Compound	Space group	Method	Remark	Formation energy [eV atom⁻¹]
Bi3SbIn4O12	Pm, no. 6	r2SCAN+D4	doubtful: it includes the strain energy of another functional's geometry	-1.58